Calculated properties

compound  space group  system  method  result
NbCrSe$_{5}$  P2$_{1}$/m  -  HSE06 hybrid DFT  total magnetic moment per atom 0.43 μB per atom
Hf$_{4}$CrC$_{2}$Te  P$\bar{6}$m2  -  DFT (PBEsol)  E$_{f}$ -0.52 eV/atom
EuOBr  R$\bar{3}$m  -  SevenNet-l3i5 (machine-learned potential)  E$_{f}$ -2.37 eV/atom
Al$_{2}$BN$_{2}$As  P3m1  in the unit cell of Al$_{2}$BN$_{2}$P  r2SCAN-L  electronic DOS in a window of about ±0.4 eV centered on the Fermi energy 0.143 states/eV per atom
C4H10NO5Re  Pca21  at 1 GPa  r2SCAN+D3(BJ)  maximum first-shell H–neighbour separation r$_{max}$ 1.097 Å; relative change in volume ΔV/V$_{0}$ -5.156 %
Fe$_{3}$Co$_{4}$Sn$_{2}$  P$\bar{3}$m1  -  HISS  electronic DOS in a window of about ±0.2 eV centered on the Fermi energy 0.215 states/eV per atom; spin polarization near the Fermi level -19.97 %; maximum spin magnetic moment on a single atom 3.417 μ_B
Na$_{2}$YSbO$_{4}$  P2/m  -  OFR2  m$_{e}$* 0.44 m₀
U$_{2}$Co$_{3}$Al  P6$_{3}$/mmc  -  DFT (PBEsol)  softest optical mode frequency at q = 0 (negative if unstable) 19.11 cm-1